Simulation summary

[CCSD(T)//ωB97X-D3(BJ)] gas-phase reaction e + PdS → Pd⁺ + S + 2e (remark: not checked against measurements; a large triples correction; includes a large, rough spin-orbit shift): thermochemical onset at 0 K = 10.90 eV
[RPBE ΔSCF on r2SCAN+rVV10 geometries] clean Mo(110), Cl atom (in ClSi; bonded to Si) of reacted SiCl4 (split into ClSi (on Mo) and 3 × Cl (on Mo)), θ = 0.89 nm⁻² (remark: its lab check passed, but had no case like this; other products may be lower): chlorine 2p3/2 electron binding energy below the Fermi level after calibration against a single experimental peak = 198.88 eV
[DFT (r2SCAN)] 4H-SiC, N-As pair (N(C)–As(Si)), 4H phase, q = 0, Si and C lattice sites with 4 Si–C distances of 1.88–1.89 Å and 4 C–Si distances of 1.88–1.90 Å, respectively (remark: such values missed their lab check; the frozen core may make Si's shifts 10 to 20% too large): initial-state E_B(defective) − E_B(pristine) for Si 2p, averaged over 2 atoms 2.2 Å from the defect center = 0.24 eV, ΔE_B(Si 2p) w.r.t. perfect bulk (initial-state approx., 1 atom, 2.3 Å from defect center) = 0.06 eV, initial-state E_B(defective) − E_B(pristine) for Si 2p, averaged over 2 atoms 3.3 Å from the defect center = 0.06 eV, initial-state E_B(defective) − E_B(pristine) for Si 2p, averaged over 2 atoms 4.2 Å from the defect center = -0.04 eV
[scalar-relativistic ωB97M-V] neutral Ar atom interacting with a neutral In atom in vacuum, vs. E_cm, classical scattering on the repulsive part of V(r), lowest state found (remark: not checked against measurements): transport cross-section σ_tr at E = 100 eV = 4.44 Å², transport cross-section σ_tr at E = 300 eV = 2.59 Å², transport cross-section σ_tr at E = 1000 eV = 1.36 Å², transport cross-section σ_tr at E = 3000 eV = 0.666 Å²
[PBEsol at r2SCAN's lattice] cubic diamond (C), H-C pair (H(i)–C(i)), charge +1, Cs symmetry, local vibrational mode: the 3rd highest of 6 found about its light atoms, a bend or wag of H across its bond to C: wave number within the harmonic approximation = 1768 cm-1
[r2SCAN+rVV10] initially bare NiSi(010) surface (Pnma, shortest axis b) at an adsorbed H coverage of 3.5 nm⁻², simulation cell with a 1.13 nm² cross-section parallel to the surface (remark: from a provisional projection; the starting surface has a lower form): mean ICOHP before surface modification of the Si–Ni and Si–Si backbonds that stay unbroken (surface Si that binds 1 of the added H atoms) = -2.53 eV, modified-surface average ICOHP of uncleaved back bonds to nickel and silicon, for surface silicon bound to 1 of the introduced hydrogen atoms = -2.35 eV
[transition-state theory on ωB97M-V//r2SCAN+rVV10] amorphous Ta2O5 with 4.7 OH per nm², reaction MoOCl4 → MoOCl3* + Cl* (with one of the surface's O pulled off it and onto the Mo), 1.27 nm² cell, gas at 10 Pa (remark: r2SCAN+rVV10 missed its lab check on sticking probabilities; a lower path may exist; includes a surface proton's move; one patch of a glass that a learned potential made; the slab has a lower form; with estimated vibrations): log10 of the rate constant from the adsorbed state in s⁻¹ at 250 °C = 9.4
[DFT (r2SCAN)] low-density a-InGaZnO4 model with ρ = 4.75 g·cm⁻³, In atom (with a share of the trapped electrons; neighbours O at 2.15, 2.22 and 2.36 Å; nearest metal Zn at 2.72 Å; 3.9 Å from the defect) at interstitial H (charge -1; as a hydroxyl; nearest metals Zn at 2.5 Å, Zn at 2.5 Å, Zn at 3.2 Å, Ga at 3.6 Å and In at 3.6 Å) (remark: such values missed their lab check, which had only other elements; a learned potential made the glass; metals trap two of the electrons, and in HSE06 such forms are almost never as stable as charge +1): C_Q(¹¹⁵In) = -357 MHz, η_Q = 0.52